Computed values

Formula, Space group, Theory, Remark, Result
RbCO3, #167, HISS, -, G_Hill 4.72 GPa; E_Hill 12.78 GPa; C11 26.33 GPa; C12 11.50 GPa; C13 12.03 GPa; C33 14.33 GPa
CoNiHg2, #123, PET-OMat-S (machine-learned potential), not the ground state, G_Hill 24.51 GPa; E_Hill 68.72 GPa; C11 123.8 GPa; C12 116.4 GPa; C13 113.3 GPa; C33 117.9 GPa
Mg3NbSbO8, #160, SevenNet-l3i5 (machine-learned potential), -, G_Hill 48.22 GPa; E_Hill 125.4 GPa; highest phonon frequency at q = 0 for the cell used in the calculation 852.2 cm-1; ΔE_mix vs. R-3m Mg3Sb2O8 and R-3m Mg3Nb2O8 14.78 meV/atom; Voigt-Reuss-Hill Poisson ratio ν_VRH 0.300; longitudinal wave speed c_L in a polycrystal 6.282 km s⁻¹
PtNi2Ga, I-4m2, MACE-MPA-0 (machine-learned potential), -, G_Hill 60.71 GPa; E_Hill 164.5 GPa; C11 249.8 GPa; C12 157.8 GPa; C13 167.7 GPa; C33 219.8 GPa